With r2SCAN+rVV10//rev-vdW-DF2, we obtain for CH₃C(C)CC(CH)CH₃ adsorbed on the Ru(101̄1) surface (remark: the same calculation in rev-vdW-DF2 missed its lab check) a formation energy (reference species: CH₄(g), H₂(g)) of 5.35 eV.

Calculations on adsorbed Ti(CH₃)Cl on N/Ti-terminated TiN(100) with optB88-vdW//rev-vdW-DF2 (remark: the same calculation in rev-vdW-DF2 missed its lab check) yield an E_f (vs. Ti(s), CH₄(g), HCl(g), H₂(g)) of -1.63 eV.

Calculations on the O-site Cl dopant in a-InGaZnO₄ (EF at the CB minimum, chemical potentials set to half the Cl₂ and O₂ energies, oxygen site previously 1.86 Å from Ga, 1.97 Å from Zn and 2.21 Å from In) with HSE06 hybrid DFT (remark: a learned potential made the glass; not checked against measurements; one site in one model; in a larger cell the conduction band may take its electrons; includes a lasting rearrangement of the glass) yield a formation energy at charge -1 of 3.58 eV.

With RPBE//rev-vdW-DF2, we obtain for N-precovered Ir(211) (3.7 N per nm²) with adsorbed IrF (supercell area of 1.09 nm²) (remark: the same calculation in rev-vdW-DF2 missed its lab check on clean surfaces) a formation energy referenced to solid Ir and gas-phase HF and H₂ of 0.16 eV and an adsorption energy difference from the bare surface (positive if weaker) of 0.32 eV.

Calculations on HCOO adsorbed on Mo(110) precovered with 5.3 Br per nm² (1.12 nm² cell) with RPBE//rev-vdW-DF2 (remark: the same calculation in rev-vdW-DF2 missed its lab check on clean surfaces; the layer rearranges into a higher form than its reference, and a lower one may exist) yield an E_f [H₂O(g)/CH₄(g)/H₂(g) reference] of 1.54 eV and an adsorption energy difference from the bare surface (positive if weaker) of 0.55 eV.

With optB88-vdW//rev-vdW-DF2, we obtain for Rh(CH3NC(CH3)NCH2)(CO)2 adsorbed on Rh(111) precovered with 23.5 B per nm² (supercell area of 1.57 nm²) (remark: the same calculation in rev-vdW-DF2 missed its lab check on clean surfaces; the surface itself rearranges; the layer rearranges into a lower form than its reference; an adsorbed state may be short-lived; the search may have missed a lower arrangement of the layer) a formation energy with Rh(s), CH₄(g), NH₃(g), H₂O(g) and H₂(g) as reference species of 5.59 eV.

With r2SCAN+rVV10//rev-vdW-DF2, we obtain for adsorbed Ta(HCl)(NH)Cl₂ on ε-TaN(101̄1) (N termination) (remark: the same calculation in rev-vdW-DF2 missed its lab check; some starts fell apart, so it may be short-lived) an E_f (vs. Ta(s), HCl(g), NH₃(g), H₂(g)) of -6.40 eV.

Calculations on a SiH₂SiH₂ surface species on C54-TiSi₂(131) with Si and Ti in the outermost layer (axis lengths a < b < c) with optB88-vdW//rev-vdW-DF2 (remark: the same calculation in rev-vdW-DF2 missed its lab check; some starts fell apart, so it may be short-lived) yield a formation energy (reference species: SiH₄(g), H₂(g)) of -1.41 eV.

With rev-vdW-DF2, we obtain for cyclo[CH₂CH₂CHCHCH]/tetragonal MoSi₂(112) (Si-terminated) (remark: this method missed its lab check; the surface itself rearranges) a formation energy (reference species: CH₄(g), H₂(g)) of 3.90 eV.

Calculations on oxygen vacancy (V_O) in amorphous indium gallium oxide with In:Ga = 3:1 (averaged over 7 sites whose O site has 3 In and 1 Ga neighbours, Fermi energy at the CBM, μ taken from ½O₂) with HSE06 hybrid DFT (remark: a learned potential made the glass; not checked against measurements) yield a formation energy at charge +2 of 2.63 eV.

With DD-PBE0, we obtain for a self-trapped hole center in a-In₂O₃ (peroxide configuration, q = +2) (average over VBM sites, EF at the CBM, referenced to the pristine film) (remark: a learned potential made the glass; not checked against measurements, and a related check on crystals missed) a formation energy at charge +2 of 2.60 eV.

Calculations on SiHN(C(CH₃)(NCH₃))(CH₃)* on CoSi₂(111) (Si-terminated) with rev-vdW-DF2 (remark: this method missed its lab check) yield a reaction energy of formation from gaseous CH₄, NH₃, SiH₄ and H₂ of 2.30 eV.

Calculations on AlH₂(N(CH₃)₃) adsorbed on the W (110) facet with rev-vdW-DF2 (remark: this method missed its lab check; some starts fell apart, so it may be short-lived) yield an E_f (vs. Al(s), CH₄(g), NH₃(g), H₂(g)) of -0.62 eV.

Calculations on CH3CH2CH2 adsorbed on Al-terminated RuAl(100) with optB88-vdW//rev-vdW-DF2 (remark: the same calculation in rev-vdW-DF2 missed its lab check) yield a formation energy (reference species: CH₄(g), H₂(g)) of 1.23 eV.

Calculations on substitutional hydrogen on an oxygen site, H_O, in amorphous indium gallium zinc oxide (In:Ga:Zn = 3:1:1) (mean over 3 sites with 3 In around the site, Fermi level at the conduction band minimum, against ½O2 and ½H2) with HSE06 hybrid DFT (remark: a learned potential made the glass; not checked against measurements) yield a formation energy at charge +1 of 2.76 eV.

Calculations on Mo(NH2)(PF3)5 adsorbed on Mo/N-terminated β-Mo2N(001) with RPBE//rev-vdW-DF2 (remark: the same calculation in rev-vdW-DF2 missed its lab check) yield a formation energy with Mo(s), HF(g), PH₃(g), NH₃(g) and H₂(g) as reference species of -6.46 eV.

Calculations on N(CH₃)₂(ads) on (Al,Ni)-terminated NiAl(110) with O preadsorbed at 6.4 nm⁻² (supercell area of 0.94 nm²) with r2SCAN+rVV10//rev-vdW-DF2 (remark: the same calculation in rev-vdW-DF2 missed its lab check on clean surfaces; the search may have missed a lower arrangement of the layer) yield an E_f [CH₄(g)/NH₃(g)/H₂(g) reference] of 1.40 eV and an adsorption energy difference from the bare surface (positive if weaker) of -0.30 eV.

Calculations on interstitial fluorine in amorphous indium gallium zinc oxide (In:Ga:Zn = 5:1:3) (site where it relaxes to a fluoride ion in the -1 charge state, d(F–In) = 2.23, 2.27, 2.32 Å, EF = EC, μ_F = ½E(F₂)) with r2SCAN meta-GGA (remark: a learned potential made the glass; not checked against measurements; one site in one model) yield a formation energy at charge -1 of -2.53 eV.

With RPBE//rev-vdW-DF2, we obtain for SiCl2F adsorbed on Ni/Si-terminated NiSi(010) (axes b < a < c) (remark: the same calculation in rev-vdW-DF2 missed its lab check) a reaction energy of formation from gaseous HF, SiH₄, HCl and H₂ of -2.71 eV.